Ga2Al2PSb3 (P3m1, No. 156) / PET-MAD-S 1.6 (machine-learned potential) / shear modulus (Hill average) 32.98 GPa / Young's modulus (Hill average) 83.03 GPa / elastic constant C11 103.6 GPa / elastic constant C12 39.14 GPa / elastic constant C13 26.67 GPa / elastic constant C33 124.0 GPa